DFT results

We ran MACE-MPA-0 (machine-learned potential) on orthorhombic ordered InTe0.5S0.5 (Ima2, #46) (uniaxially strained by +1% along [100]) (remark: doubtful: it relaxed to a cell whose proportions differ from the given one's by over 8%) and found that its strain energy is 0.468 meV/atom and its uniaxial normal stress (compression negative) is 0.466 GPa.
When Mg2AsO5 (Pnnm) (-3% uniaxial strain along [010], other dimensions held) is calculated with SevenNet-0 (machine-learned potential), the strain energy is 3.935 meV/atom and the uniaxial normal stress (compression negative) is -3.096 GPa.
When orthorhombic ordered Sn0.5Si0.5O2 (C222_1, #20) (under biaxial strain of -2% in the (001) plane) is calculated with MACE-MPA-0 (machine-learned potential), the strain energy is 1.509 meV/atom and the average of the two in-plane principal stresses (tension taken as positive) is -0.648 GPa.
When tetragonal Bi2Se (I4_1/amd, #141) ([001] axis strained by +1.5%, remaining dimensions unchanged) is calculated with GFN1-xTB (tight binding), the strain energy is 3.030 meV/atom and the uniaxial normal stress (compression negative) is 2.002 GPa.
When Ta5W2C7 (R-3m) (+2% uniaxial strain along [1-100], other dimensions held) is calculated with PET-OMat-S (machine-learned potential), the strain energy is 7.098 meV/atom and the uniaxial normal stress (compression negative) is 9.822 GPa.
We ran GGA-PBE on cubic Na3SbSe4 (under biaxial strain of -2.4% in the (001) plane) and found that its strain energy is 3.639 meV/atom and its average of the two in-plane principal stresses (tension taken as positive) is -0.813 GPa.
We ran PBEsol+D3(BJ) on wurtzite InN (P63mc) (+2.4% uniaxial strain along [0001]) and found that its strain energy is 4.688 meV/atom and its uniaxial normal stress (compression negative) is 4.348 GPa.
We ran PET-OMat-S (machine-learned potential) on IrNi2Cu2Al5 (Cm) (+1% biaxial strain in the (001) plane) and found that its strain energy is 2.118 meV/atom and its average of the two in-plane principal stresses (tension taken as positive) is 2.452 GPa.
When ScAgS2 (R3m) (+4.5% shear strain between [0001] and [11-20]) is calculated with GGA-PBEsol, the strain energy is 1.795 meV/atom and the shear stress component is 0.660 GPa.
We ran PET-OMat-S (machine-learned potential) on monoclinic AlSc5N6 (C2/m, #12) (under biaxial strain of +2% in the (001) plane) and found that its strain energy is 12.29 meV/atom and its average of the two in-plane principal stresses (tension taken as positive) is 8.643 GPa.
When Hf3S4Se2 (Cm) (+1% biaxial strain in the (010) plane) is calculated with SevenNet-0+D3(BJ) (machine-learned potential), the strain energy is 1.226 meV/atom and the average of the two in-plane principal stresses (tension taken as positive) is 0.855 GPa.
We ran GFN1-xTB (tight binding) on monoclinic Ni3PtSi4 (Pm, #6) (under biaxial strain of -0.75% in the (001) plane) (remark: doubtful: it relaxed to a cell whose proportions differ from the given one's by over 8%) and found that its strain energy is 0.577 meV/atom and its average of the two in-plane principal stresses (tension taken as positive) is -0.749 GPa.
We ran PBEsol+D3(BJ) on K4SnS4 (P-43m) (-1.5% biaxial strain in the (001) plane) and found that its strain energy is 2.374 meV/atom and its average of the two in-plane principal stresses (tension taken as positive) is -0.827 GPa.
We ran PBE+D3(BJ) on orthorhombic ordered GaP0.5As0.5 (Pmn2_1, #31) ((001)-plane biaxial strain: +2%, cell clamped out of plane) and found that its strain energy is 9.012 meV/atom and its average of the two in-plane principal stresses (tension taken as positive) is 3.208 GPa.
We ran PET-OMat-S (machine-learned potential) on rhombohedral Cu2Ni2Co (R-3m, #166) ((0001)-plane biaxial strain: -1.5%, cell clamped out of plane) and found that its strain energy is 7.025 meV/atom and its average of the two in-plane principal stresses (tension taken as positive) is -7.043 GPa.
We ran PET-OMAD-S+D3(BJ) (machine-learned potential) on hexagonal ordered GaTe0.5Se0.5 (P-6m2, #187) ([11-20] axis strained by +2%, remaining dimensions unchanged) and found that its strain energy is 2.532 meV/atom and its uniaxial normal stress (compression negative) is 1.561 GPa.
We ran PBE+D3(BJ) on tetragonal Ga2Ca3O5Cl2 (I4/mmm, #139) (uniaxially strained by +2% along [110]) and found that its strain energy is 3.353 meV/atom and its uniaxial normal stress (compression negative) is 3.907 GPa.
When monoclinic AlCuLa4O8 (C2/m, #12) ((010)-plane biaxial strain: +2.4%, cell clamped out of plane) is calculated with GGA-PBEsol, the strain energy is 13.31 meV/atom and the average of the two in-plane principal stresses (tension taken as positive) is 6.647 GPa.
When TiAl (P4/nmm) (+3% uniaxial strain along [110]) is calculated with PET-MAD-S 1.6 (machine-learned potential) (remark: doubtful: it relaxed to a cell whose proportions differ from the given one's by over 8%), the strain energy is 3.574 meV/atom and the uniaxial normal stress (compression negative) is 2.059 GPa.
We ran GGA-PBEsol on tetragonal TaO2F (P4/mmm, #123) ([110] axis strained by +1.5%, remaining dimensions unchanged) and found that its strain energy is 3.645 meV/atom and its uniaxial normal stress (compression negative) is 5.588 GPa.
We ran PET-OMAD-S (machine-learned potential) on monoclinic Sn2ZnMgO6 (Pm, #6) (uniaxially strained by +1% along [010]) and found that its strain energy is 0.288 meV/atom and its uniaxial normal stress (compression negative) is 0.770 GPa.
We ran LDA on zincblende InP (F-43m, #216) ((110)-plane biaxial strain: +2.4%, cell clamped out of plane) and found that its strain energy is 14.22 meV/atom and its average of the two in-plane principal stresses (tension taken as positive) is 3.654 GPa.
When orthorhombic ordered CdSe0.5S0.5 (Pmn2_1, #31) (under biaxial strain of +0.5% in the (001) plane) is calculated with revPBE, the strain energy is 0.187 meV/atom and the average of the two in-plane principal stresses (tension taken as positive) is 0.202 GPa.
When monoclinic Zn4CdMgO6 (P2/m, #10) (under biaxial strain of +0.8% in the (001) plane) is calculated with GGA-PBE, the strain energy is 1.274 meV/atom and the average of the two in-plane principal stresses (tension taken as positive) is 2.355 GPa.
When rhombohedral ordered Cd0.5Hg0.5Te (R3m, #160) (uniaxially strained by -1.5% along [1-100]) is calculated with LDA, the strain energy is 0.954 meV/atom and the uniaxial normal stress (compression negative) is -0.607 GPa.
We ran PET-OMAD-S (machine-learned potential) on monoclinic WHfO5 (Pm, #6) (under biaxial strain of -1% in the (001) plane) and found that its strain energy is 2.852 meV/atom and its average of the two in-plane principal stresses (tension taken as positive) is -3.303 GPa.
We ran PET-OMat-S (machine-learned potential) on orthorhombic SnHfO4 (Cmmm, #65) (under biaxial strain of +1.6% in the (100) plane) and found that its strain energy is 9.555 meV/atom and its average of the two in-plane principal stresses (tension taken as positive) is 7.288 GPa.
When cubic IrNb3 (Pm-3n, #223) ((001)-plane biaxial strain: +2.4%, cell clamped out of plane) is calculated with GGA-PBEsol, the strain energy is 31.03 meV/atom and the average of the two in-plane principal stresses (tension taken as positive) is 12.40 GPa.
When monoclinic InSc2N3 (C2/m, #12) ((001)-plane biaxial strain: -2.4%, cell clamped out of plane) is calculated with SevenNet-0 (machine-learned potential), the strain energy is 19.82 meV/atom and the average of the two in-plane principal stresses (tension taken as positive) is -11.92 GPa.
When monoclinic ordered Si0.5Ge0.5 (Cm, #8) ((001)-plane biaxial strain: +3%, cell clamped out of plane) is calculated with Tersoff (force field), the strain energy is 23.92 meV/atom and the average of the two in-plane principal stresses (tension taken as positive) is 5.615 GPa.
We ran PET-MAD-S 1.6 (machine-learned potential) on Pt2Co2GeSi3 (Pm) (-2.4% biaxial strain in the (001) plane) and found that its strain energy is 15.43 meV/atom and its average of the two in-plane principal stresses (tension taken as positive) is -7.758 GPa.
We ran PBE+D3(BJ) on monoclinic Bi2Sb4Se2Te7 (Cm, #8) (under biaxial strain of +3% in the (100) plane) and found that its strain energy is 11.71 meV/atom and its average of the two in-plane principal stresses (tension taken as positive) is 1.817 GPa.